Calculated properties

crystal & space group & case & functional & remark & result \\
\hline
α-cristobalite SiO2(101) with 4.9 single silanols per nm² & - & band of the O-H stretch of OH bonded to Si (the higher in wavenumber of 2 such; one mode per cell) at the reacting site after the step O-H* + SiH2I2 → O-SiH2I* + HI, 1.6 nm² cell & r2SCAN+rVV10 & the product may have lower forms & average length of the stretching bonds 0.960 angstrom; interatomic force constant along the bond axis, from the Cartesian Hessian 50.4 eV/Å² \\
tetragonal Zn$_2$SnO$_4$ & P4$_1$22 & H substitutional on O, 8d site, nearest neighbors 3 Zn + 1 Sn, mean bond length 2.04 Å, Δμ = 0 relative to the pure elements & hybrid DFT (HSE06) & not checked against measurements & formation energy ΔE$_f$ with the Fermi level at the center of the bandgap 2.44 eV; defect charge state q (E$_F$ at midgap) 1 e; charge-state +1 formation energy (E$_F$ at the VB maximum) 0.77 eV \\
amorphous ternary oxide containing gallium and zinc in a mole ratio of 2 to 1 & - & O atom (bonded to 2 Ga and 2 Zn; 3.19 Å from the defect) at an O vacancy (charge +2; the missing O was bonded to 1 Ga and 2 Zn; nearest metals Ga at 1.9 Å, Zn at 2.9 Å, Ga at 2.9 Å, Zn at 3.0 Å and Zn at 3.1 Å) & HSE06 on r2SCAN geometries & such values missed their lab check; a learned potential made the glass & electric quadrupole coupling constant C_Q of the O-17 nucleus -2.77 MHz \\
reaction Ru(cymene)(chd)* + O* → Ru(cyclo[C(C(CH3)2)CHCHC(CH3)CHCH])(chd)* + OH* on Ru(10-11) & - & chd: 1,3-cyclohexadiene, cymene: p-cymene & harmonic transition-state theory on rev-vdW-DF2 & this method missed its lab check on barriers & lg(k$_f$/s⁻¹) at 200 °C, site-normalised, unit coverages -1.4; lg(k$_f$/s⁻¹) at 300 °C, site-normalised, unit coverages 1.1; lg(k$_f$/s⁻¹) at 400 °C, site-normalised, unit coverages 2.8; log10 of the backward rate constant in site⁻¹ s⁻¹ at 300 °C and unit coverages -20.9 \\
loss of one O atom from adsorbed CCO to the Rh(211) surface, leaving C2* and O* & - & - & rev-vdW-DF2 & - & C–O distance in the transition state, breaking bond 2.06 angstrom; transition-state imaginary-mode wavenumber with immobile slab atoms, sign dropped 360 cm⁻¹; net Bader charge on the adsorbate in the activated complex -1.16 e; ZPE correction to the forward barrier -0.04 eV \\
non-crystalline In–Ga–Zn oxide with [In]:[Ga]:[Zn] = 2:2:1 & - & H atom (of a hydroxyl; nearest O at 1.001 and 1.62 Å; its O has Ga at 1.93 Å (which has 5 O), In at 2.19 Å (6 O)) at interstitial H (charge -1; as a hydroxyl; nearest metals Ga at 2.3 Å, In at 2.5 Å, In at 2.7 Å, In at 2.9 Å and Zn at 3.2 Å) & DFT (r2SCAN) & such values missed their lab check, which had only other elements; a learned potential made the glass; metals trap two of the electrons, and in HSE06 such forms are almost never as stable as charge +1 & nuclear quadrupole coupling constant C_Q of ²H 0.185 MHz; EFG tensor asymmetry 0.11 \\
a Si dangling bond (backed by two Si and one O) near the interface of ZrO2/SiO2 on Si(001) & - & 0.5 Å into the Si from interface 4, the lower (001) face of Si against SiO2 & hybrid DFT (HSE06) & one site in one model; this method failed its lab check & E − E$_v$ of Si for the vertical +1 → 0 transition 0.77 eV; reorganisation energy released in charge state 0 after vertical charge transition from +1 0.52 eV; total mass-weighted displacement, +1/0 3.3 amu^½ Å \\
a free-standing (0001) film of 4 cation layers cut from wurtzite (P63mc) ZnO & - & 2×2 cell, with 2 × (F⁻ added on the positive face and H⁺ added on the negative face) per 36 Å² cell & r2SCAN on r2SCAN+rVV10 geometries & not checked against measurements & specific surface energy (mean of both faces, relative to the crystal and free HF at 0 K) 0.32 J m-2; ΔE vs. bulk WZ (P63mc) + free HF at 0 K 89.5 meV per cation \\
NiAs-type PtSb & P63/mmc & r2SCAN structure & DFT-PBEsol & - & ballistic-limit conductance per cross-sectional area, current crossing the (0001) plane 0.734 ×10¹⁵ S/m²; ballistic-limit conductance per cross-sectional area, current crossing the (10-10) plane 0.732 ×10¹⁵ S/m²; ballistic-limit conductance per cross-sectional area, current crossing the (11-20) plane 0.742 ×10¹⁵ S/m²; ballistic-limit conductance per cross-sectional area, current crossing the (10-11) plane 0.723 ×10¹⁵ S/m² \\
a-TiO$_2$ with a surface OH coverage of 4.1 per nm² & - & reaction O-H* + Hf(NMe2)4 → O-Hf(NMe2)3* + HNMe2 (Hf(NMe2)4 = tetrakis(dimethylamido)hafnium) at a full inhibitor layer of acetylacetone (enol) (bound by Hacac + OH* → C5H7O2* + H2O; 2.0 per nm²), lateral cell area 1.46 nm², under 10 Pa of gas & transition-state theory on rev-vdW-DF2//r2SCAN+rVV10 & not checked against measurements; one patch of a glass that a learned potential made; with estimated vibrations & log10 of the site-normalized net reaction rate in s⁻¹ at 150 °C, with competing channels neglected -5.4; log10 of the site-normalized net reaction rate in s⁻¹ at 250 °C, with competing channels neglected -5.7; log10 of the site-normalized net reaction rate in s⁻¹ at 350 °C, with competing channels neglected -5.9 \\
Si & - & Ti interstitial, ground-state configuration in each charge state & DD-r2SCAN & - & relaxation volume of the defect with charge 0 5.8 Å³; strain derivative of the formation energy in charge state 0 under tensile biaxial strain in the (001) plane -46 meV/%; lowest slope of formation energy vs. tensile strain among defect orientations, uniaxial stress along [110], charge 0 -23 meV/%; dE_f/dε for uniaxial stress ∥ [110] (ε > 0 in tension, q = 0, max. over orientations) -20 meV/% \\
reaction Cu(P(CH3)3)(acac)* → Cu(P(CH3)3)* + acac* on Cu(111) & - & acac: acetylacetonate & optB88-vdW//rev-vdW-DF2 & this method puts whole depositions too far uphill & reaction energy for separately adsorbed reactants and products 0.36 eV \\
4H-SiC & - & Pt substitutional on C, polytype 4H, cubic (k) C site, charge state +2, N$_{def}$ = 1E20 cm^-3, direction-averaged, carrier scattering of phonons omitted & PBEsol (partly with r2SCAN force constants) + T-matrix and Boltzmann transport & the same calculation in r2SCAN missed its lab check on dopants that give free carriers; from a small supercell, whose images affect the defect strongly & lattice thermal conductivity at room temperature with defect scattering from the mass difference only 124 W/m-K \\
orthorhombic NiSi & Pnma & self-supporting film (orientation (010), thickness 0.67 nm), slab of 4 atomic layers, ordered F adlayer (3.5 atoms/nm²) on the top surface, 300 K, transport along [001] & PBEsol on rescaled r2SCAN geometries & not checked against measurements & ballistic electrical conductance per unit width with a rigid -0.2 eV shift of the Fermi level 3.18 G₀/nm; ballistic electrical conductance per unit width with a rigid -0.1 eV shift of the Fermi level 2.89 G₀/nm; ballistic electrical conductance per unit width with a rigid +0.1 eV shift of the Fermi level 3.16 G₀/nm; ballistic electrical conductance per unit width with a rigid +0.2 eV shift of the Fermi level 3.79 G₀/nm \\
gas-phase reaction Ti(C5Me5)(OMe)3 + H2O → Ti(OH)(OMe)3 + C5Me5H & - & - & transition-state theory on ωB97M-V//PBE0-D3(BJ) & not checked against measurements; the barrier from the reactants' complex may be much higher & log10 of the pseudo-first-order rate coefficient (s⁻¹) at 200 °C under 100 Pa of the co-reactant -10.9; log10 of the pseudo-first-order rate coefficient (s⁻¹) at 300 °C under 100 Pa of the co-reactant -8.6; log10 of the pseudo-first-order rate coefficient (s⁻¹) at 400 °C under 100 Pa of the co-reactant -7.0 \\
amorphous ternary oxide containing indium and zinc in a mole ratio of 1 to 3 & - & O atom (of a hydroxyl; neighbours Zn at 2.03 Å (which has 4 O), Zn at 2.04 Å (4 O), Zn at 2.09 Å (4 O); H at 1.003 Å; 1.0 Å from the defect) at interstitial H (charge +1; as a hydroxyl; nearest metals Zn at 2.3 Å, Zn at 2.4 Å, Zn at 2.4 Å, Zn at 2.6 Å and Zn at 2.6 Å), broadening = 1 eV, energy calibrated to expt. ZnO peak & LAK with a full core hole on r2SCAN geometries & not checked against measurements; a learned potential made the glass & X-ray absorption cross section at the single peak of the oxygen K edge 1.43 Mb \\
interstitial H at the Σ5 (310)[001] symmetric tilt grain boundary in θ-CuAl2 & - & one solute atom per 0.91 nm² & RPBE & not checked against measurements & energy of the solute at its most stable segregation site minus that at an interstitial site in bulk CuAl$_2$ 0.04 eV \\
bare a-InGaZnO$_4$ & - & surface Zn atom (bonded to 3 O, and to Cl of the adsorbate; 1.6 Å below the adsorbate-free surface's top heavy atom) beside intact adsorbed AlMe2Cl, adsorbed at a surface density of 0.86 × 10¹⁴ per cm² & r2SCAN ΔSCF on r2SCAN+rVV10 geometries & its lab check passed, but had no case like this; one small patch, and a learned potential made the glass; its calibration, in a metal, may not carry over; at best metastable, as a reacted form is lower & Zn 2p3/2 BE (vs. E$_{vac}$ of the adsorbate-free surface, one-point calibration to experiment) 1027.52 eV \\
the aqueous cleavage of the Si-Si bond of Si(SiH3)(PH2)(OH)-SiH3 (a cluster model of silicon with phosphorus) by HF2⁻ & - & 3 further explicit waters, etchant at 1 mol/L, associative path & PBE0-D3(BJ)/SMD//B3LYP-D4 & this method missed its lab check & reactant-complex free energy at 25 °C, referenced to the free reactants 18.4 kJ mol⁻¹; ΔG‡(TS1) relative to separated reactants (Si–F formation + 2 H transfers, 25 °C) 55.2 kJ mol⁻¹; ΔG$_{IM}$ relative to the sum of the isolated reactants (adduct intermediate, T = 25 °C) 41.4 kJ mol⁻¹; Gibbs free energy of TS2 (Si–Si cleavage with 3 H transfers) relative to the separated reactants at 25 °C 80.5 kJ mol⁻¹; relative Gibbs energy of the post-reaction complex (25 °C, separated reactants as zero) -64.9 kJ mol⁻¹ \\
layered hexagonal GaN doped with 4.17 cat% B, held flat & - & wz (0001) in-plane lattice, ε$_∥$ = -2%, 1 SQS, Ga$_{46}$B$_2$N$_{48}$ & HSE06 on r2SCAN+rVV10 geometries & not checked against measurements & energy relative to the wurtzite film 611.5 meV per formula unit \\
gas-phase dissociative ionization e⁻ + OPh → Ph⁺ + O + 2 e⁻ & - & parent molecule: phenoxyl radical & ωB97M-V//ωB97X-D3(BJ) & not checked against measurements & reaction threshold energy from thermochemistry at 0 K 13.58 eV \\
non-crystalline In–Ga–Zn oxide with [In]:[Ga]:[Zn] = 5:1:6 & - & O atom (bonded to 1 In and 3 Zn; 3.48 Å from the defect) at an O vacancy (charge +2; the missing O was bonded to 2 In and 2 Zn; nearest metals In at 2.5 Å, Zn at 2.6 Å, Zn at 2.6 Å, Zn at 2.6 Å and In at 2.7 Å) & DFT (r2SCAN) & such values missed their lab check; a learned potential made the glass & electric quadrupole coupling constant C_Q of the O-17 nucleus 1.13 MHz; EFG tensor asymmetry 0.22 \\
the reaction NbCl2* + H* → NbCl* + HCl* on Si-terminated NbSi2(10-12) & - & - & RPBE//rev-vdW-DF2 & this method puts whole depositions too far uphill; the surface itself rearranges & reaction energy for separately adsorbed reactants and products 0.70 eV \\
S adsorbed on clean NiAl(110), coverage 17.3 nm⁻² & - & reaction S(g) → S(surface), 0.92 nm² surface cell & RPBE//r2SCAN+rVV10 & r2SCAN+rVV10 missed its lab check; a rebuilt layer, which a real surface needn't reach; r2SCAN+rVV10's magnetism here may be an artefact & coverage-averaged reaction energy, 0 → this coverage -3.72 eV \\